compound  symmetry  theory  net magnetic moment μ [μB per atom]
BaSn2O3  C2/c  HSE  0.0